Crystal, Space group, System, Functional, Atomic volume [A^3/atom]
Mg3NiO4, Pm-3m, +3% uniaxial strain along [110], r²SCAN, 9